Crystal	Space group	Case	measured	Method	Remark	CBM effective mass [mₑ]
Li$_2$BiSbO$_6$	R3, rhombohedral	-1.6% (0001) biaxial strain	-	DFT-PBEsol	-	0.46
CSi$_5$N$_8$	I-4, tetragonal	-0.5% uniaxial deformation along [001]	-	DFT (LDA)	-	0.55
ordered Mg$_{0.375}$Cd$_{0.125}$Zn$_{0.5}$O	Pm, monoclinic	+4.5% shear, axes [001] and [010]	-	DFT-PBE	-	0.22
ordered InSe$_{0.25}$S$_{0.75}$	P-3m1, trigonal	-	-	PBE+D3(BJ)	-	0.12
cubic K$_3$Sb	-	at 1 GPa	-	DFT-r2SCAN	-	0.18
MgCdTe2	R3m	+1.5% biaxial strain in the (0001) plane	-	DFT (LDA)	-	0.10
ScBi$_2$FeO$_6$ (scandium bismuth iron oxide)	R3, rhombohedral	-	-	SCAN	doubtful	3.81
YSc2Ga2N5	Imm2	+1.6% uniaxial strain along [001]	-	PW91	-	0.32
NaMg4LaP4	P2/m	-	-	BLYP+D3	-	0.45
Ga$_6$Te$_2$Se$_3$S	Cm, monoclinic	-	-	r2SCAN+rVV10	-	0.20
LiAu$_7$O$_4$ (lithium gold oxide)	C2/m, monoclinic	-	-	DFT-PBE	-	1.69
LiAgIn$_2$Te$_4$ (lithium silver indium telluride)	I-4, tetragonal	-	-	WC	-	0.10
ordered In$_{0.75}$Al$_{0.25}$N	Pm, monoclinic	-1% uniaxial deformation along [100]	-	DFT-PBEsol	-	0.07
La2NiO4	Fmmm	+3% shear strain between [110] and [001]	-	DFT-PBE	-	0.59
ordered Ga$_{0.6}$Al$_{0.4}$P	I-4m2, tetragonal	in the Ga$_3$Al$_2$As$_5$ lattice	-	DFT-PBE	-	0.09
wurtzite BP	P63mc	-	BP (zincblende, F-43m): electron mass = 0.67 m_e (300 K)	DFT-r2SCAN	-	0.34